Calculated properties

compound & system & theory & remark & difference of the Zr 3d binding energy from that of gaseous ZrF4 (the solid's counted from the Fermi level, and the gas's from the vacuum level) [eV] \\
\hline
monoclinic ZrO2(010) between TiN(001) electrodes with 5.5 more O per nm² & Zr atom (bonded to 6 O at 2.04 to 2.21 Å; bonded to the added O; 3.1 Å into the monoclinic ZrO2(010) from the electrode's outer plane) at interstitial O (4.3 Å into the monoclinic ZrO2(010) from the electrode's outer plane) in a stack & LAK ΔSCF on r2SCAN geometries & atoms' shifts narrowly missed their lab check; one small model of the interface; includes a wider rearrangement of the stack; a final state screened by an electron from the metal, up to 1 eV under the poorly screened one; the oxide's binding energies are probably too high & -9.06 \\